Simulation summary

## La2AlGe6 in C2/m
r2SCAN meta-GGA results
EFG Vzz (La): -3.46 ×10²¹ V/m²
(Vxx − Vyy)/Vzz at the La site: 1
abs(CQ) for La: 17.2 MHz
highest La NQR frequency: 3.30 MHz
EFG Vzz (Al): -1.43 ×10²¹ V/m²
(Vxx − Vyy)/Vzz at the Al site: 0.90

## tetragonal SmCoAsO in P4/nmm, No. 129
r2SCAN meta-GGA results
spectral extent of optical hyperbolicity: 0.56 eV
average interband dielectric loss factor ε″ over the 800–2500 nm band: 5.2

## ilmenite-type MgGeO3 in R-3
r2SCAN meta-GGA results
K/G: 1.75
speed of longitudinal sound waves: 8.18 km/s
transverse elastic wave velocity vt: 4.66 km/s
mean acoustic wave velocity: 5.18 km/s
Debye characteristic temperature: 723 K
κ_min: 2.1 W/(m·K)
experiment: longitudinal speed of sound = 7.97 km/s (ilmenite structure, polycrystal), transverse speed of sound = 4.21 km/s (ilmenite structure, polycrystal)

## tetragonal Sr5Al in P4/mmm, No. 123
r2SCAN meta-GGA results
remark: metallic, and in good metals electrons carry most of the heat
K/G: 1.30
speed of longitudinal sound waves: 3.42 km/s
transverse elastic wave velocity vt: 2.11 km/s
mean acoustic wave velocity: 2.32 km/s
Debye characteristic temperature: 191 K
κ_min: 0.33 W/(m·K)

## Li2NpO4 in Imma
r2SCAN meta-GGA results
effective mass of electrons: 5.30 m₀

## monoclinic Hf2V2O8(SO4) in Cc, No. 9
r2SCAN meta-GGA results
EFG Vzz (S): -1.08 ×10²¹ V/m²
(Vxx − Vyy)/Vzz at the S site: 0.97
abs(CQ) for S: 1.81 MHz
highest S NQR frequency: 1.04 MHz

## monoclinic Cs2RbOsO4 in C2, No. 5
HSE06 hybrid DFT results
theoretical lowest direct bandgap: 1.76 eV

## tetragonal ZnGeAs2 in P-4m2, No. 115
r2SCAN meta-GGA results
shear modulus: 43.1 GPa
Young's modulus (Y): 107 GPa
lateral contraction ratio ν: 0.24
D_calc: 5.31 g cm⁻³
bulk modulus (K): 69.8 GPa
universal anisotropy index A^U: 0.47
experiment: ZnGeAs2 (I-42d): density = 5.26 g/cm³ (298 K, pycnometry)

## trigonal Sr3MnSi2O8 in P-3m1, No. 164
r2SCAN+U results
n-type DOS effective mass: 0.44 m₀
effective DOS Nc (T = 300 K): 7.4e+18 per cm³
energy offset of the next same-spin conduction band: 0.67 eV
valence-band hole effective mass: 5.2 m₀
mdh*: 9.9 m₀
effective valence band density of states (300 K): 7.8e+20 per cm³

## cubic MgTaRh2 in Fm-3m, No. 225
r2SCAN meta-GGA results
remark: elastically unstable
elastic tensor component C11: 166 GPa
elastic tensor component C12: 221 GPa
elastic tensor component C44: 90.2 GPa

## orthorhombic Pd4SbAs in Cmc21, No. 36
r2SCAN meta-GGA results
ratio of absorption cross-section to particle volume for a small sphere suspended in water at wavelengths of 400 to 700 nm: 18 μm²/μm³
ratio of absorption cross-section to particle volume for a small sphere suspended in water at wavelengths of 700 to 1350 nm: 4.3 μm²/μm³

## tetragonal SrRh2B2N in I4/mmm, No. 139
r2SCAN meta-GGA results
average interband dielectric loss factor ε″ over the 800–2500 nm band: 12

## trigonal La9Sn3C2 in P-3m1, No. 164
r2SCAN meta-GGA results
magnetization: 0.049 T
spin polarisation at the Fermi level: 1 %

## monoclinic Y4Mg3Rh2 in P2/m, No. 10
r2SCAN meta-GGA results
(ρλ)_max (worst transport axis): 21.3 ×10⁻¹⁶ Ω m²

## monoclinic Y4Ga2S in C2/m, No. 12
r2SCAN meta-GGA results
max. atomic-sphere spin moment ms: 0.11 Bohr magnetons

## orthorhombic Gd2Ir3Ge5 in Ibam, No. 72
r2SCAN meta-GGA results
shortest Ir–Ge bond length: 2.38 angstrom
shortest Gd–Ge bond length: 2.97 angstrom